Cl atom transfer from adsorbed SiCl₃ to the Si-terminated TaSi₂(10-12) surface, leaving SiCl₂* by r2SCAN+rVV10//rev-vdW-DF2 (remark: not checked against measurements) => surface reaction energy ΔE, each adsorbate in its own cell -0.32 eV
m-HfO₂(-111) surface with mixed hydroxylation, 2.3 bridging and 2.3 terminal OH per nm², reaction O-H* + AlEt3 → O-AlEt2* + C2H6 (first ligand exchange), 1.31 nm² surface cell by r2SCAN+rVV10 (remark: not checked against measurements; other bonds change too) => reaction energy ΔE, separated reactants → separated products -3.22 eV, E(adsorbed products) − E(separated reactants), before desorption -2.60 eV